Computed values

- NbTaLu4K2O12 [Cm, no. 8]: rev-vdW-DF2 (remark: doubtful: it includes the strain energy of another functional's geometry) mixing enthalpy with respect to C2/m KLu2NbO6 and C2/m KLu2TaO6 -0.031 meV atom⁻¹